We ran hybrid DFT (HSE06) on a near-interface Si DB (three Si back bonds) with extra H in HfSiO4/Si(001) (bottom interface Si(001)/HfSiO4, no. 2, 0.6 Å on the Si side) (remark: one site in one model; a lower structure may be missing; this method missed its lab check) and found that its binding energy (positive if bound) relative to interstitial H 7.9 Å into the Si (Fermi level at the VBM of Si) is 1.97 eV, its binding energy (positive if bound) relative to interstitial H 7.9 Å into the Si (Fermi level at mid-gap of Si) is 2.62 eV and its binding energy (positive if bound) relative to interstitial H 7.9 Å into the Si (Fermi level at the CBM of Si) is 2.22 eV.